Q: What does binary-encounter-Bethe (BEB) theory on Hartree-Fock orbitals with an ωB97M-V threshold give for gaseous CF3SF5 (name: trifluoromethylsulfur pentafluoride) (remark: its ionization threshold is unsure)?
A: The peak total electron-impact ionization cross section is 10.6 Å².

Q: What does r2SCAN meta-GGA give for Pd at the Σ3 (110) twist grain boundary in bcc Mo (most stable site, one solute atom per 0.84 nm²)?
A: The shortest Pd-Mo distance from the solute is 2.69 Å, the Bader charge of the Pd solute is -0.88 e and the Voronoi volume of the Pd solute is 16.1 Å³.

Q: What does transition-state theory on optB88-vdW//r2SCAN+rVV10 give for MoO2Br2 adsorbed on clean (0001) facet of Ru (supercell area of 1.01 nm²) (remark: not checked against measurements; the adsorbed molecule has a nearly broken bond)?
A: The Arrhenius activation energy of molecular desorption (250 °C) is 3.47 eV, the log10 of the rate constant of molecular desorption in s⁻¹ (150 °C) is -23.2, the log10 of the rate constant of molecular desorption in s⁻¹ (250 °C) is -15.3, the log10 of the rate constant of molecular desorption in s⁻¹ (350 °C) is -10.0 and the log10 of the rate constant of molecular desorption in s⁻¹ (450 °C) is -6.1.

Q: What does transition-state theory on rev-vdW-DF2//r2SCAN+rVV10 give for the reaction Hf(NMe2)4 → Hf(NMe2)3* + NMe2* (Hf(NMe2)4 = tetrakis(dimethylamido)hafnium) at a full inhibitor layer of butyl(dimethylamino)dimethylsilane (bound by SiMe2(nBu)(NMe2) → SiC8H20N* + ½ H2; 1.3 per nm²) on clean (111) facet of Cu (supercell area 1.48 nm², p_gas = 10 Pa) (remark: not checked against measurements; an unconfirmed saddle; the inhibitors move aside, over an unknown barrier; the product can fall back, so it assumes a further step that takes 1 s; with estimated vibrations)?
A: The log10 of the net rate per site in s⁻¹, ignoring competing reactions (150 °C) is -26.1, the log10 of the net rate per site in s⁻¹, ignoring competing reactions (250 °C) is -24.6 and the log10 of the net rate per site in s⁻¹, ignoring competing reactions (350 °C) is -23.6.

Task: estimate the r2SCAN meta-GGA result for boron-doped wurtzite AlN (16.7% of cation sites) (zero stress, one Al40B8N48 special quasirandom structure (SQS)) (remark: the same calculation in r2SCAN+rVV10 missed its lab check).
Answer: optical permittivity perpendicular to c 4.32 and optical permittivity along c 4.50

Task: estimate the B2GP-PLYP-D3(BJ)//ωB97X-D3(BJ) result for the gas-phase dissociative ionization e⁻ + PH(tBu) → PH⁺ + tBu + 2 e⁻ (remark: not checked against measurements).
Answer: thermochemical threshold energy at 0 K 12.59 eV

Task: estimate the ωB97M-V//ωB97X-D3(BJ) result for gaseous CoCl(tmeda) (name: chloro(tetramethylethylenediamine)cobalt).
Answer: ground-state spin multiplicity 3

Q: What does r2SCAN+rVV10//rev-vdW-DF2 give for the reaction NH3* → NH2* + H* on Si-terminated tetragonal MoSi2(112) (remark: not checked against measurements)?
A: The reaction energy (each species adsorbed separately) is -0.64 eV.

Q: What does LAK on r2SCAN geometries give for an O atom (bonded to 4 In; 3.06 Å from the defect) at an O vacancy holding one H (charge +1; as H on metal; the missing O was bonded to 4 In; nearest metals In at 2.1 Å, In at 2.2 Å, In at 2.6 Å, In at 3.0 Å and In at 3.5 Å) in a-InZnO (In:Zn = 2:1) (remark: such values missed their lab check; a learned potential made the glass)?
A: The quadrupole coupling C_Q of ¹⁷O is -2.05 MHz.

Task: estimate the r2SCAN-D4//ωB97X-D3(BJ) result for the gas-phase dissociative electron attachment e⁻ + C6HF5 → C6HF4 (SMILES Fc1[c]cc(F)c(F)c1F) + F⁻ (parent molecule: pentafluorobenzene) (remark: not checked against measurements).
Answer: thermochemical threshold energy at 0 K 1.88 eV

Q: What does r2SCAN-D4//ωB97X-D3(BJ) give for vapor-phase W(CO)5(N2) splitting into neutral W(CO)4(N2) and CO fragments (remark: not checked against measurements)?
A: The bond dissociation energy at 0 K is 2.03 eV.

Q: What does r2SCAN+rVV10 on r2SCAN geometries give for an extra Na atom in amorphous CaMgSi2O6 (charge 0, mean over cells) (remark: not checked against measurements; a learned potential made the glass; charge or spin leaves the guest in some cells)?
A: The barrier to migrate 10 Å from its lowest site is 2.17 eV.

Task: estimate the harmonic transition-state theory on rev-vdW-DF2 result for *SiHI3 → *SiI3 + *H on Mo3Si(110) (Si-terminated) (remark: this method missed its lab check on barriers; it probably has a faster way to split; only an estimate, as no saddle converged).
Answer: log10 of the forward rate constant in s⁻¹ (200 °C) 4.3, log10 of the forward rate constant in s⁻¹ (300 °C) 5.8, log10 of the forward rate constant in s⁻¹ (400 °C) 6.9, log10 of the backward rate constant in s⁻¹ (300 °C, per site at unit coverages) 4.7 and log10 of the reaction probability per collision from the gas (300 °C) 0.0

Task: estimate the scalar-relativistic PBE0 result for an isolated neutral Ti–Ba atom pair (lowest-energy state found, zero impact parameter, as a function of c.m. collision energy) (remark: not checked against measurements).
Answer: distance of closest approach (at 1000 eV) 0.613 Å and distance of closest approach (at 3000 eV) 0.4331 Å

Task: estimate the r2SCAN with half a core hole result for an O atom (of a hydroxyl; neighbours Ga at 2.00 Å (which has 5 O), In at 2.28 Å (5 O); H at 0.982 Å; 0.98 Å from the defect) at interstitial H (charge +1; as a hydroxyl; nearest metals Ga at 2.4 Å, In at 2.6 Å, Ga at 2.8 Å, Ga at 2.9 Å and Zn at 3.0 Å) in amorphous InGaZnO4 (1 eV broadening, energy scale calibrated to ZnO's measured peak) (remark: such values missed their lab check; a learned potential made the glass; includes a lasting rearrangement of the glass).
Answer: onset of the O K-edge absorption (where the cross-section reaches 0.25 Mb) 533.25 eV, centroid of the O K-edge absorption (over 528 to 548 eV) 539.95 eV, peak energy of the O K-edge absorption (1st of 2 peaks) 534.7 eV and peak energy of the O K-edge absorption (2nd of 2 peaks) 540.2 eV

Q: What does r2SCAN+rVV10//rev-vdW-DF2 give for the formation of MoONCl2* and Cl* from MoONCl3* on the Mo/N-terminated β-Mo2N(001) slab (remark: this method puts whole depositions too far uphill)?
A: The reaction energy (each species adsorbed separately) is -1.61 eV.

Q: What does rev-vdW-DF2 give for SiHI3 on the Si-terminated (111) surface of C54-phase TiSi2 (remark: this method missed its lab check; some starts fell apart, so it may be short-lived)?
A: The adsorption energy (negative if bound) is -0.67 eV and the formation energy (against HI(g), SiH4(g) and H2(g)) is -2.69 eV.

Q: What does LAK + Boltzmann transport with a constant mean free path give for hexagonal Hg3Sr (space group No. 194) (at the r2SCAN equilibrium geometry) (remark: not checked against measurements)?
A: The transverse orbital magnetoresistance Δρ/ρ (averaged over three axes, with field times mean free path at 100 T nm) is 5.3 %, the transverse orbital magnetoresistance Δρ/ρ (averaged over three axes, with field times mean free path at 1000 T nm) is 87 %, the longitudinal orbital magnetoresistance Δρ/ρ (averaged over three axes, with field times mean free path at 100 T nm) is 3.1 % and the longitudinal orbital magnetoresistance Δρ/ρ (averaged over three axes, with field times mean free path at 1000 T nm) is 40 %.

Q: What does HSE06-D3(BJ)//r2SCAN+rVV10 give for the reaction O-H* + MoCp2H2 → O-MoH2(C5H5)* + CpH (MoCp2H2 = bis(cyclopentadienyl)dihydridomolybdenum) on amorphous SiO2 with 4.1 OH/nm² (supercell area of 1.45 nm²) (remark: r2SCAN+rVV10 missed its lab check on barriers; one patch of a glass that a learned potential made; the adsorbed and transition states count from slightly different forms of the surface; the reference surface relaxed to a lower form; the slab has a lower form)?
A: The activation barrier (from the adsorbed state) is 1.45 eV.

Q: What does harmonic transition-state theory on optB88-vdW//rev-vdW-DF2 give for the reaction Ir(C2H4)2(Cp)* + H* → Ir(C2H4)2* + CpH* on Ir(211) (remark: the same calculation in rev-vdW-DF2 missed its lab check on barriers; the path may rise further; a lower path, on which other bonds change too, may exist; only an estimate, as no saddle converged)?
A: The log10 of the forward rate constant in s⁻¹ (200 °C, per site at unit coverages) is 2.0, the log10 of the forward rate constant in s⁻¹ (300 °C, per site at unit coverages) is 4.0, the log10 of the forward rate constant in s⁻¹ (400 °C, per site at unit coverages) is 5.5 and the log10 of the backward rate constant in s⁻¹ (300 °C, per site at unit coverages) is -12.3.

Task: estimate the binary-encounter-Bethe (BEB) theory on Hartree-Fock orbitals with an ωB97M-V threshold result for gaseous RhCp(CO)(NCMe) (name: (acetonitrile)(carbonyl)(cyclopentadienyl)rhodium) (remark: not checked against measurements; Hartree-Fock's electronic state may differ from DFT's).
Answer: total electron-impact ionization cross section at 8 eV 0.559 Å², total electron-impact ionization cross section at 10 eV 1.41 Å², total electron-impact ionization cross section at 12 eV 2.77 Å², total electron-impact ionization cross section at 15 eV 5.00 Å², total electron-impact ionization cross section at 20 eV 9.72 Å² and total electron-impact ionization cross section at 30 eV 17.4 Å²

Q: What does LDA on r2SCAN+rVV10 geometries give for a substrate-free HfO2 film with a thickness of 6 cation layers, cut parallel to the (001) plane of the polar Pca21 crystal (polar axis c, 1×2 cell, with 2 × (OH⁻ added on the positive face and H⁺ added on the negative face), doped with 1 Al for Hf and 1 F for O per 52 Å² cell, dopants in the outermost cation layer at the polarization's negative face) (remark: not checked against measurements)?
A: The solution energy (taking up corundum and HF and giving off monoclinic HfO2 and H2O) is -1.603 eV per Al.

Task: estimate the rev-vdW-DF2//r2SCAN+rVV10 result for the reaction AsH* → As* + H* (decomposition of an adsorbed fragment; the group's H moves to a surface Si atom that is two bonds from its site) bridging the two atoms of one dimer (Si and Si) on Si(001) 2×1 surface without co-adsorbates (surface supercell of 2.36 nm²) (remark: r2SCAN+rVV10 missed its lab check on barriers; a spin crossing wasn't calculated; the path was followed in a higher electronic state).
Answer: activation barrier 0.70 eV

Q: What does LC-ωPBE-D3(BJ)/SMD//B3LYP-D4 give for the aqueous-phase hydrolysis of the Ge-O linkage by water in the GeCl3-OGeH3 cluster representing GeO2 (associative mechanism, in pure water, 3 extra water molecules treated explicitly) (remark: this method missed its lab check; the change with temperature is unreliable; the vibrations don't confirm a saddle)?
A: The log10 of the Eyring rate per bond in s⁻¹ (80 °C, in pure water) is 5.0 and the log10 of the Eyring rate per bond in s⁻¹ (160 °C, in pure water) is 4.8.